Calculated properties

free-standing rock-salt (Fm-3m) GaN(110) slab with 10 cation layers, 2×2 cell, with 3 H2O taken up on each face per 50 Å² cell by r2SCAN+rVV10 (remark: not checked against measurements; the film's outer layers changed phase) => effective coordination number in cation layer 1 (counted from the surface, mean of both faces) 4.0, effective coordination number in cation layer 2 (counted from the surface, mean of both faces) 4.2, effective coordination number in cation layer 3 (counted from the surface, mean of both faces) 5.6, effective coordination number in cation layer 4 (counted from the surface, mean of both faces) 5.9, effective coordination number in cation layer 5 (counted from the surface, mean of both faces) 6.0
antipolar orthorhombic (Pbca) Hf0.5Zr0.5O2 with Zn on 3.12% of the cation sites and W on 3.12% of the cation sites, stress-free, one quasi-random Hf15Zr15ZnWO64 cell by DFT (PBEsol) (remark: not checked against measurements) => shortest edge of the pseudocubic cell 5.000 Å, middle edge of the pseudocubic cell 5.055 Å, longest edge of the pseudocubic cell 5.222 Å
H/Si(100)-(2×1) with H-Si-Si-H dimers, etch step (*Si)2(*SiH)CF + HF(g) → (*Si)2CHF + *SiHF (HF breaking the C-Si dimer bond; C in place of the reacting Si atom), 1.18 nm² cell by HSE06-D3(BJ)//r2SCAN+rVV10 with a ωB97M-V cluster correction (remark: not checked against measurements) => adsorption energy before reaction (negative if bound) -0.35 eV
monoclinic HfO2, substitutional Zr on the Hf site next to substitutional Zr on the Hf site, charge -1, spin 1/2, about C1 symmetry, nucleus: Hf with 7 O at 2.05 to 2.24 Å, 3.43 Å from the atom with the most spin by DD-PBE0 on HSE06 geometries (remark: hardly checked against measurements for such a metal; the isotropic part lacks core polarization) => isotropic ¹⁷⁷Hf hyperfine coupling a 16.2 MHz, axial ¹⁷⁷Hf hyperfine coupling b (A∥ = a + 2b) -0.74 MHz
SiO2(101) (α-cristobalite, OSiMe3: 2.4 nm⁻², OH: 2.4 nm⁻²), C atom (in a molecule with no bond to the surface; bonded to 2 H and 2 C; one of 2 alike) of intact adsorbed BuOH, coverage 0.61 per nm² by r2SCAN+rVV10 (remark: one of several forms of this termination) => bond length C-H 1.09 Å, shortest bond length C-C 1.52 Å, longest bond length C-C 1.53 Å, height above the adsorbate-free surface's top heavy atom -0.1 Å
gaseous WO2(OMe)2, name: dimethoxodioxotungsten by G0W0@ωB97X-D3(BJ)//ωB97X-D3(BJ) (remark: not checked against measurements) => binding energy of occupied level 7 (counted from the highest, with levels of like energy grouped) 13.8 eV, binding energy of occupied level 8 (counted from the highest, with levels of like energy grouped) 16.3 eV, binding energy of occupied level 9 (counted from the highest, with levels of like energy grouped) 16.3 eV, binding energy of occupied level 10 (counted from the highest, with levels of like energy grouped) 16.3 eV, binding energy of occupied level 11 (counted from the highest, with levels of like energy grouped) 16.9 eV, binding energy of occupied level 12 (counted from the highest, with levels of like energy grouped) 22.9 eV
Ni(CO)2* → Ni(CO)* + CO* on Ni-precovered, Si-terminated NiSi2(111) (15.6 Ni/nm²), 1.15 nm² cell by harmonic transition-state theory on RPBE//rev-vdW-DF2 => log10 of the forward rate constant in s⁻¹ (200 °C) 5.6, log10 of the forward rate constant in s⁻¹ (300 °C) 6.8, log10 of the forward rate constant in s⁻¹ (400 °C) 7.6, log10 of the backward rate constant in s⁻¹ (300 °C, per site at unit coverages) 6.8
O3(ad) → O2(ad) + O(ad) on EtCp/Ir(111) (EtCp precoverage 1.2 × 10¹⁴ cm⁻²), 1.61 nm² cell by RPBE//rev-vdW-DF2 (remark: an adsorbed state may be short-lived; it may split as it lands; no saddle, as the path falls straight to the products) => energy of the proposed path's top above the adsorbed reactant 0.07 eV
otherwise bare Ge(001)-(2×1), reaction H* + Br* → HBr(g) (recombinative desorption) at neighbouring atoms of two dimers in one row (Ge-H and Sn-Br), 2.56 nm² cell by r2SCAN+rVV10 (remark: this method missed its lab check on barriers; no saddle was found) => activation barrier 1.87 eV
SiF3-CH2OH cluster (modelling a low-k film, as deposited or after a plasma) undergoing Si-C bond cleavage by OH⁻ in water, 3 further explicit waters, etchant at 1 mol/L, associative path by ωB97M-V/C-PCM//B3LYP-D4 (remark: this method missed its lab check) => Gibbs energy barrier at 25 °C (largest rise from the reactants or any minimum reached first) 137.1 kJ/mol, log10 of the Eyring rate per bond in s⁻¹ (25 °C, 1 mol/L of etchant) -11.2
amorphous In-Ga oxide (In:Ga = 1:2), O atom (bonded to 3 In and 1 Ga; 2.48 Å from the defect) at an O vacancy holding two H (charge 0; as two H on metals; the missing O was bonded to 2 Ga; nearest metals Ga at 1.7 Å, Ga at 1.9 Å, Ga at 2.6 Å, In at 3.4 Å and In at 3.5 Å) by r2SCAN meta-GGA (remark: such values missed their lab check; a learned potential made the glass; includes a lasting rearrangement of the glass) => quadrupole coupling C_Q of ¹⁷O 3.66 MHz, field-gradient asymmetry η 0.32
Mo((CH3)3CN)2Cl2 adsorbed on Mo(110) precovered with 14.3 Zn per nm², 1.75 nm² cell by RPBE//rev-vdW-DF2 (remark: the same calculation in rev-vdW-DF2 missed its lab check on clean surfaces; an adsorbed state may be short-lived) => adsorption energy (negative if bound) 0.84 eV
amorphous 2:1:3 indium-gallium-zinc oxide, Zn atom (bonded to 4 O; 3.55 Å from the defect) at an O vacancy holding one H (charge +1; as H on metal; the missing O was bonded to 3 In; nearest metals In at 2.1 Å, In at 2.2 Å, In at 2.6 Å, Ga at 2.7 Å and Ga at 3.2 Å) by HSE06 on r2SCAN geometries (remark: such values missed their lab check; a learned potential made the glass) => quadrupole coupling C_Q of ⁶⁷Zn 27.3 MHz
fluorinated bixbyite In2O3(111), with 3.4 bridging F per nm², C atom (in C5HF6O2; bonded to 3 F and C; one of 2 alike) of reacted hexafluoroacetylacetone (enol) (split into C5HF6O2 (on In) and H (on O)), coverage 0.56 per nm² by r2SCAN on r2SCAN+rVV10 geometries (remark: other products may be lower) => Bader charge of C (ground state) 1.87 e, Bader charge of C (with the core hole, counting its charge) 0.91 e, adsorbate's gain of Bader electrons with the core hole (which overstates the charge transfer) 0.12, range of the initial-state C 1s shifts over the like atoms (highest less lowest) 0.33 eV
interstitial oxygen near the interface between SiO2 and Si(111), 0.5 Å into the Si from interface 2, bonded to 2 Si at charge 0 by TASK (remark: one site in one model; shallow levels aren't counted) => stable charge across the gap of Si 0.00 e
ZrHfO4 (Pc), substitutional La on the Hf site next to substitutional F on the O site, an ordered alloy, in its lowest form at each charge by r2SCAN meta-GGA (remark: the supercell may bias an open shell's anisotropy; not checked against measurements) => slope of the formation energy with tensile biaxial strain in the (001) plane (charge -1, Fermi level at the valence band top) -266 meV/%, slope of the formation energy with tensile strain under uniaxial stress along [100] (charge -1, Fermi level at the valence band top) -43 meV/%
V_O near the Al2O3/GaN(0001) interface, 2.7 Å into the amorphous Al2O3 from interface 1, the Ga face, (0001), of GaN against Al2O3, total charge +2, reaction: H in the O vacancy + H on a nearby anion → the vacancy + H2 by HSE06 + transition-state theory with a kT/h prefactor (remark: one path at one site in one model; not checked against measurements) => log10 of the zero-point-corrected forward rate per second (at 125 °C) 11.0, log10 of the zero-point-corrected forward rate per second (at 400 °C) 12.0, log10 of the zero-point-corrected reverse rate per second (at 125 °C) 5.2, log10 of the zero-point-corrected reverse rate per second (at 400 °C) 8.6
amorphous 3:1:1 indium-gallium-zinc oxide, O atom (bonded to 3 In; 3.58 Å from the defect) at an O vacancy (charge +2; the missing O was bonded to 3 In and 1 Zn; nearest metals Zn at 2.1 Å, In at 2.3 Å, In at 2.4 Å, In at 2.6 Å and Ga at 3.8 Å) by r2SCAN meta-GGA (remark: such values missed their lab check; a learned potential made the glass) => quadrupole coupling C_Q of ¹⁷O 5.39 MHz, field-gradient asymmetry η 0.32
aqueous equilibrium [Zr(OH)4(H2O)2] + H3P2O7⁻ + H⁺ ⇌ [Zr(P2O7)(H2O)6], ligand, in any protonation state: pyrophosphate by r2SCAN-D4/SMD//B3LYP-D4 with no outer waters and a literature proton hydration energy (remark: not checked against measurements, and ωB97M-V/SMD's mean absolute error on binding constants is 9.3 log units) => log10 of the equilibrium constant at 25 °C 16.7
amorphous 10:1:1 indium-gallium-zinc oxide, In atom (neighbours O at 2.06, 2.10, 2.12, 2.15, 2.21 and 2.55 Å; nearest metal Zn at 2.92 Å; 7.58 Å from the defect) at an O vacancy holding one H (charge 0; as H on metal; the missing O was bonded to 3 In and 1 Ga; nearest metals Ga at 1.8 Å, In at 2.3 Å, In at 2.5 Å, In at 2.8 Å and In at 3.5 Å) by HSE06 on r2SCAN geometries (remark: a learned potential made the glass; it may ionize in a larger cell; this form is never the stable one in HSE06) => net s spin on the atom (in its PAW sphere) 0.001 electrons, net p spin on the atom (in its PAW sphere) 0.000 electrons, net d spin on the atom (in its PAW sphere) 0.000 electrons
the reaction CH3NH* → CH2NH* + H* on Al/Cu-terminated θ-CuAl2(101) by optB88-vdW//rev-vdW-DF2 (remark: not checked against measurements) => reaction energy (each species adsorbed separately) 0.52 eV
GaAlSb2 (P-4m2), interstitial As, an ordered alloy by DD-RSH-CAM (remark: a lower state may be missing; a further charge may be stable; this method missed its lab check) => highest stable charge 1 e, lowest stable charge -1 e
Al(C5H7O2)Cl2 adsorbed on Al-terminated NiAl(100), acac: acetylacetonate by rev-vdW-DF2 (remark: an adsorbate has partly split) => longest C-O bond length within the adsorbate 1.49 Å, longest Al-Cl bond length within the adsorbate 2.72 Å
diffusion of the Ir vacancy along the Σ3 (111)[1-10] symmetric tilt grain boundary in CsCl-type IrAl by RPBE (remark: not checked against measurements) => segregation energy from the same defect in bulk IrAl (negative if bound) 1.22 eV